[HSE06] triclinic V2Ni13(010) surface (P-1, No. 2), t_film = 11.4 Å: calculated bandgap energy = 0.00 eV
[HSE06] trigonal Hf4Sb2AsP(11-20) surface (P-3m1, No. 164), t_film = 7.6 Å: calculated bandgap energy = 0.00 eV
[HSE06] cubic Sr2NF(001) surface (Fd-3m, No. 227), t_film = 13.2 Å: calculated bandgap energy = 1.70 eV
[HISS] orthorhombic SnS(010) surface (P212121, No. 19), t_film = 14.8 Å: calculated bandgap energy = 1.79 eV [experimental value: bulk SnS (orthorhombic, Pnma): band gap = 1.1 eV (approximate)]
[r²SCAN] Mg3Ir2Ag (P4/mmm), (110) surface, 9.0 Å film: calculated bandgap energy = 0.00 eV
[rVV10] rhombohedral MgTe (R-3m, No. 166), two-dimensional structure, 2 monolayers: calculated bandgap energy = 2.39 eV [experimental value: bulk MgTe (phase not stated): band gap = 3.49 eV]
[HSE06] monoclinic Fe2PdMnCo5 (Cm, No. 8): calculated bandgap energy = 0.00 eV
[PBEsol+DMFT] BaCaFeN2 (C2/m) (remark: not the ground state): calculated bandgap energy = 0.42 eV